zircon-type hafnium silicate, nitrogen substitutional on oxygen neighboring an yttrium substitutional on hafnium, in its lowest form at each charge
functional: DFT-HSE06
remark: the pair may not be bound; not checked against measurements
change in defect formation energy at -1.5% volumetric strain under hydrostatic deformation, charge state -2, Fermi level at the VBM: 282 meV
change in defect formation energy at +1.5% volumetric strain under hydrostatic deformation, charge state -2, Fermi level at the VBM: -286 meV
strain-induced shift in formation energy under -2% in-plane biaxial strain on (001), q = -2, E$_F$ = E$_{VBM}$: 456 meV
strain-induced shift in formation energy under +2% in-plane biaxial strain on (001), q = -2, E$_F$ = E$_{VBM}$: -450 meV
E$_{form}$(ε = -1%) − E$_{form}$(ε = 0), uniaxial σ ∥ [100], q = -2, E$_F$ = E$_V$, lowest-energy orientation: 98 meV
E$_{form}$(ε = +1%) − E$_{form}$(ε = 0), uniaxial σ ∥ [100], q = -2, E$_F$ = E$_V$, lowest-energy orientation: -115 meV

V_O–N complex near the o-Hf$_{0.5}$Zr$_{0.5}$O$_2$(100)/a-Al$_2$O$_3$ interface, 0.7 Å into the amorphous Al2O3 from interface 1
functional: DFT-HSE06
remark: one site in one model
integrated spin density in charge state -1: 0.00 Bohr magnetons
minimum bond length at the N atom (N–Al bond), charge state -1: 1.846 Å
IAO-based partial atomic charge on N at total charge -1: -1.07 e

the gas-phase dissociative electron attachment e⁻ + SiPhCl3 → SiPhCl2 + Cl⁻
functional: CCSD(T)//ωB97X-D3(BJ)
remark: not checked against measurements
reaction threshold energy from thermochemistry at 0 K: 1.22 eV

(101) face of α-cristobalite (SiO$_2$) bearing 4.9 single silanols (≡Si–OH) per square nanometre, reaction O-H* + O-AlMe(OiPr)* → (O)2Al(OiPr)* + CH4 (later ligand exchange; following O-H* + AlMe2(OiPr) → O-AlMe(OiPr)* + CH4; the grafted Al is bonded to one O and one OH of the surface), 1.63 nm² cell
functional: transition-state theory on r²SCAN+rVV10
remark: this method missed its lab check on barriers
log10 of the first-order rate constant for barrier crossing in 1/s at 100 °C: 3.1
log10 of the first-order rate constant for barrier crossing in 1/s at 200 °C: 5.1
log10 of the first-order rate constant for barrier crossing in 1/s at 300 °C: 6.4
log10 of the first-order rate constant for barrier crossing in 1/s at 400 °C: 7.4

fluorinated monoclinic HfO2(-111), with 18.3 F per nm², one impact of a neutral 25 eV Kr atom, incident along the normal, aimed at a point 0.1 Å from the highest Hf atom, on a line that passes 0.54 Å from F 1.8 Å above the top and 0.10 Å from Hf at the top, slab at 0 K, depths below the host's highest atom, negative above it
functional: r²SCAN molecular dynamics
remark: one trajectory, not a mean
projectile depth after 91.4 fs: -1.80 Å
projectile depth after 125.5 fs: -2.32 Å
projectile depth after 156.8 fs: -2.93 Å
projectile depth after 210.2 fs: -4.07 Å
projectile depth after 237.2 fs: -4.64 Å

2H-aluminum nitride, oxygen substitutional on nitrogen neighboring an oxygen substitutional on nitrogen, charge -1, spin 1/2, about C1 symmetry, nucleus: O with 3 Al at 1.80 to 1.91 Å, part of the defect, 1.91 Å from the atom with the most spin
functional: DFT-HSE06
remark: this charge is never the stable one
a$_{iso}$(¹⁷O): -9.37 MHz
¹⁷O anisotropic hfi parameter (A∥ − a)/2: -5.25 MHz
¹⁷O C$_Q$: 2.97 MHz
EFG asymmetry parameter η: 0.54
spin density integrated over the atom's Voronoi cell: 0.026 electrons
spin-up minus spin-down s occupation in the atom's PAW sphere: 0.001 electrons

amorphous In-Ga-Zn oxide (In:Ga:Zn = 2:3:1), O atom (neighbours Ga at 1.81 Å (which has 4 O), In at 2.11 Å (6 O), In at 2.15 Å (5 O)), defect-free, quenched sample 8, 1 eV broadening, energy scale calibrated to ZnO's measured peak
functional: r²SCAN with half a core hole
remark: such values missed their lab check; a learned potential made the glass
onset energy of the oxygen K-edge NEXAFS spectrum at the 0.25 Mb level: 532.13 eV
absorption-weighted mean photon energy ⟨E⟩ at the O K edge from 528 to 548 eV: 538.59 eV
position of the 1st of 3 absorption peaks at the O K edge: 534.4 eV
energy of the 2nd of 3 peaks in the O K-edge XANES: 538.5 eV
energy of the 3rd of 3 absorption maxima at the oxygen K edge: 541.8 eV

H_O in a-SnZnO (Sn:Zn = 2:1), mean over sites, Fermi level at the conduction band minimum, against ½O2 and ½H2
functional: DFT-HSE06
remark: a learned potential made the glass; not checked against measurements; some of its traps are shallow in r2SCAN, and may ionise in a larger cell; at some sites another trap is over 1 eV lower
defect formation energy E^f[X^q] for q = -1: 4.26 eV

a 4-atom Bi cluster on a free monolayer of MoS2, with one top S in 16 missing, unreacted with the surface
functional: r²SCAN+rVV10 in VASP
remark: this method missed its lab check; only one of the forms has an atom in the vacancy
energy of the heaped or upright form relative to the flat-lying form: -2.03 eV

antipolar orthorhombic (Pbca) ZrO$_2$ doped with 12.5 cat.% Ce, clamped to the polar phase's (001) plane at +2% biaxial strain, in its own lowest orientation, one quasi-random Zr28Ce4O64 cell
functional: HSE06 on r²SCAN+rVV10 geometries
remark: not checked against measurements
theoretical bandgap (counting any defect levels): 3.9 eV

protonolysis reaction YCl3 + (CH3)2NNH2 → Y(CH3N(CH3)NH)Cl2 + HCl in the gas phase
functional: collision-limit rate theory on PW6B95-D3(BJ)//ωB97X-D3(BJ)
remark: the same calculation in ωB97M-V missed its lab check on rates; no saddle was found, and the real rate may be far lower; the pair may be trapped as a complex
log10 of an upper bound on the high-pressure-limit rate coefficient in cm³ molecule⁻¹ s⁻¹ at 100 °C: -16.3
log10 of an upper bound on the high-pressure-limit rate coefficient in cm³ molecule⁻¹ s⁻¹ at 200 °C: -15.1
log10 of an upper bound on the high-pressure-limit rate coefficient in cm³ molecule⁻¹ s⁻¹ at 300 °C: -14.2
log10 of an upper bound on the high-pressure-limit rate coefficient in cm³ molecule⁻¹ s⁻¹ at 400 °C: -13.7

reaction Rh(acac)(cod)* → Rh(CH3C(O)CHC(CH2)O)(cod)* + H* on Rh(111) precovered with 7.6 O per nm², 1.57 nm² cell, acac: acetylacetonate, cod: 1,5-cyclooctadiene
functional: harmonic transition-state theory on r²SCAN+rVV10//rev-vdW-DF2
remark: the same calculation in rev-vdW-DF2 missed its lab check on clean surfaces' barriers; the layer has a lower arrangement that the search missed; the layer rearranges into a higher form than its reference, and a lower one may exist; the search may have missed a lower arrangement of the layer; any barrier to entering the layer is left out; the slab's lower magnetic state isn't used; may be too fast, as any rise to the separated fragments isn't counted
log10 γ (reaction probability per gas-phase collision with the surface, no blocking by the layer, 300 °C): 0.0